{"compound": "Li2FeO4", "space_group": "I-4", "method": "DFT-PBE", "cell volume per atom [Å³ per atom]": 12.7}